DFT results

Sc2Pb4NbBiO12 in Pmm2, orthorhombic
functional: LDA
remark: doubtful: it includes the strain energy of another functional's geometry
ScPb2NbO6–ScPb2BiO6 mixing energy (Amm2 endmembers as reference): 0.501 meV/atom